Simulation summary

r²SCAN run on CsCdCl2Br [No. 123] finished: atomic volume = 30.8 Å³ per atom
PBEsol+DMFT run on CoCu2Ti4 [R-3m] finished: maximum dynamically screened moment of a d shell in the paramagnetic state = 0.146 Bohr magnetons, maximum short-time (τ = 0) d-shell moment = 1.670 Bohr magnetons, quasiparticle mass renormalisation = 1.190
r2SCAN+D3(BJ) run on CaCuAsF [No. 129], under uniaxial strain of -0.5% in the [100] direction finished: calculated E_gap = 0.00 eV
GGA-PBEsol run on InAl2Sb3 [No. 44], [010]–[100] shear strain: +2.25% finished: hole effective mass mh* harmonically averaged over directions = 0.120 m_0, elastic strain energy = 0.870 meV/atom, shearing stress (τ) = 0.400 GPa
SevenNet-l3i5 (machine-learned potential) run on Au9Zn2Cu [No. 65] finished: lowest optical-branch frequency at the BZ center (negative for an imaginary mode) = 39.63 cm⁻¹
WC run on Pt2Si3 [P63/mmc], -0.5% uniaxial strain along [11-20] finished: mean density of states in a window of roughly ±0.2 eV centred on EF = 0.293 states/eV per atom
HSE06+D3(BJ) run on Hf2WS2Se4 [No. 8] finished: calculated E_gap = 0.00 eV
r²SCAN run on NiBi2O6 [No. 136], ferromagnetic order finished: atomic volume = 12.6 Å³ per atom
r²SCAN run on Co6GaAl5 [No. 65], under biaxial strain of +1% in the (001) plane finished: atomic volume = 11.4 Å³ per atom
r²SCAN run on RuPt2Ni2Ga5 [No. 99], pressure: 4 GPa finished: volume strain εV = -2.008 %
DFT-LDA run on KBaBi [No. 216] (remark: doubtful) finished: static dielectric constant κ = 10.0
sX-LDA run on RbHg2ScTe4 [No. 23], [010]–[100] shear strain: +0.75% finished: calculated Eg (direct) = 1.941 eV, hole effective mass mh* harmonically averaged over directions = 1.825 m_0
r2SCAN+D3(BJ) run on C8H20Cl4Se2Sn [No. 14] finished: hole effective mass mh* harmonically averaged over directions = 2.969 m_0
r²SCAN run on TaNbMo2 [No. 47], under biaxial strain of -2% in the (010) plane finished: longest Nb bond length in the first coordination shell = 2.775 angstrom, lattice strain perpendicular to the (010) planes = 2.180 %
rev-vdW-DF2 run on Sn2GeS6 [No. 164] finished: atomic volume = 21.9 Å³ per atom
GGA-PBEsol run on Cd5Zn2Se2Te5 [No. 160] finished: atomic volume = 30.7 Å³ per atom
GGA-PBEsol run on Pb5S2SeTe2 [No. 107] finished: atomic volume = 29.8 Å³ per atom
r²SCAN run on BaPbTeO6 [No. 149] (remark: doubtful) finished: hole effective mass mh* harmonically averaged over directions = 5.503 m_0
PBEsol+D3(BJ) run on cubic perovskite lanthanum aluminate, under biaxial strain of -1% in the (001) plane finished: elastic strain energy = 2.973 meV/atom, mean biaxial stress (tension positive) = -4.681 GPa
HSE run on MgLaNi2P2 [P-3m1] finished: mean density of states in a window of roughly ±0.2 eV centred on EF = 0.337 states/eV per atom
GGA-PBEsol run on Ni4Co2AuIn3 [No. 6] finished: shortest Co–neighbor distance in the first coordination shell = 2.335 angstrom, longest Co bond length in the first coordination shell = 3.097 angstrom
optB88-vdW run on La3Pd4Ag4 [No. 71] finished: mean density of states in a window of roughly ±0.4 eV centred on EF = 0.495 states/eV per atom
GGA-PBEsol run on FeCoNi [No. 38] finished: formation enthalpy = -0.01 eV/atom
GGA-PBEsol run on CoAu2Sn4 [No. 12] finished: atomic volume = 21.1 Å³ per atom